Simulation summary

Crystal, Space group, Functional, Harmonic mean of the directional hole effective masses [m_0]
Pb2ScNbO6, Amm2, RPBE, 0.675